First-principles data

a collision-limit estimate on ωB97M(2)//PBE0-D3(BJ) predicts that the gas-phase reaction Mo(C6H6)2 → Mo(C6H6) + C6H6 (remark: not checked against measurements) has a common logarithm of an upper bound on the high-pressure-limit rate constant in s⁻¹ at 200 °C of -22.1, a common logarithm of an upper bound on the high-pressure-limit rate constant in s⁻¹ at 300 °C of -14.9 and a common logarithm of an upper bound on the high-pressure-limit rate constant in s⁻¹ at 400 °C of -9.9.
HSE06 hybrid DFT gives a Mo interstitial in monoclinic HfO2 in P21/c (charge +2, spin 1, about Ci symmetry, nucleus: O with 4 Hf at 2.16 to 2.30 Å, 3.12 Å from the atom with the most spin, mean of 2 alike) (remark: the ground state is unsure) a smallest-magnitude principal value of the ¹⁷O hyperfine tensor of -1.72 MHz, a ¹⁷O A-tensor eigenvalue of intermediate magnitude of -1.81 MHz, an oxygen-17 hyperfine interaction tensor eigenvalue farthest from zero of -6.42 MHz and a core contribution to the ¹⁷O Fermi contact term of 1.03 MHz.
r2SCAN meta-GGA gives the Σ21 (111) twist grain boundary in diamond-cubic Ge (remark: from thin grains and few k-points, so it can be tenths of an eV off) a highest occupied state energy referenced to the bulk valence-band maximum of -0.03 eV and a lowest unoccupied level relative to the bulk conduction band minimum of -0.06 eV.
r2SCAN ΔSCF on r2SCAN+rVV10 geometries predicts that a B atom (in BClHO; bonded to O and Cl, and to O of the surface) of the adsorbed product of the step O-BCl2* + H2O → O-BCl(OH)* + HCl (earlier: BCl3 binds at O-H and loses Cl as HCl) on low-cristobalite SiO2 (101) facet terminated by single silanols at 4.9/nm² (adsorbate coverage of 0.61 per nm²) (remark: its lab check passed, but had no case like this; the product may have lower forms) has a B 1s binding energy (referenced to the vacuum level of the adsorbate-free surface, calibrated to one measured line) of 199.06 eV.